{"formula": "gas-phase dissociative electron attachment e⁻ + Ti(MeCp)H3 → Ti(MeCp)H2 + H⁻", "xc": "ωB97M-V//ωB97X-D3(BJ)", "remark": "not checked against measurements", "thermodynamic threshold (T = 0 K) [eV]": 1.55}
{"formula": "TiCl₄ surface species on the silicon termination of C54-TiSi₂(111) with N(CH₃)₂ preadsorbed at an areal density of 3.7 nm⁻²", "case": "supercell area of 1.36 nm²", "xc": "rev-vdW-DF2", "longest intra-adsorbate Ti-Cl bond length [Å]": 2.23}